Calculated properties

| Formula | Space group | System | Method | Remark | Result |
|---|---|---|---|---|---|
| LaGa2Al4 | Cmmm | - | LDA | - | electronic density of states near the Fermi level (within about 0.2 eV) 0.539 states/eV per atom |
| tetragonal Sc₂Mn₂CSi₂ | I4/mmm | - | HSE06 | - | electronic density of states near the Fermi level (within about 0.2 eV) 0.202 states/eV per atom; electron spin polarization in an energy window around EF 84.04 %; largest atomic spin magnetic moment 3.459 μB |
| LaZn4 | Cmcm | (100) surface, 9.4 Å film | r2SCAN | - | electronic density of states near the Fermi level (within about 0.2 eV) 0.629 states/eV per atom |
| orthorhombic Co₃PdNi | Cmcm | (010) facet, 11.2 Å film | r2SCAN+rVV10 | - | electronic density of states near the Fermi level (within about 0.2 eV) 0.749 states/eV per atom; electron spin polarization in an energy window around EF -62.07 %; largest atomic spin magnetic moment 2.026 μB |
| orthorhombic MnCo₃Ga₂ | Cmmm | (010) facet, 5.9 Å film | r2SCAN | - | electronic density of states near the Fermi level (within about 0.2 eV) 0.498 states/eV per atom; electron spin polarization in an energy window around EF -4.88 %; largest atomic spin magnetic moment 3.128 μB |
| trigonal Nb₄V₂Mo₃ | P3̄m1 | (101̄0) facet, 15.5 Å film | HISS | - | electronic density of states near the Fermi level (within about 0.2 eV) 0.794 states/eV per atom |
| tetragonal Y₅NiSe₄ | I4/m | (110) facet, 12.6 Å film | r2SCAN+rVV10 | - | electronic density of states near the Fermi level (within about 0.2 eV) 0.731 states/eV per atom |
| monoclinic Pt₂NiCuAl₆ | Cm | - | r2SCAN+rVV10 | - | electronic density of states near the Fermi level (within about 0.2 eV) 0.199 states/eV per atom |
| GeSi6C | R3m | - | r2SCAN | - | electronic density of states near the Fermi level (within about 0.2 eV) 0.037 states/eV per atom |
| PdGa3Sn | P21/m | (010) surface, 7.8 Å film | HSEsol | - | electronic density of states near the Fermi level (within about 0.2 eV) 0.211 states/eV per atom |
| tetragonal Ti₄RuAg | P4/mmm | (110) facet, 6.4 Å film | r2SCAN | - | electronic density of states near the Fermi level (within about 0.2 eV) 1.220 states/eV per atom |
| orthorhombic YbAu₃ | Pmmn | (001) facet, 15.6 Å film | MS-PBEl | doubtful | electronic density of states near the Fermi level (within about 0.2 eV) 0.318 states/eV per atom |